| crystal | symmetry | system | theory | near-Fermi-level density of states (DOS, window half-width ≈ 0.2 eV) [states/eV per atom] | near-E_F spin polarization [%] | maximum local spin moment [μ_B] |
|---|---|---|---|---|---|---|
| cubic VCaO₃ | Pm3̄m, No. 221 | keeping the SrVO₃ lattice | AM05+U | 0.298 | 100 | 1.126 |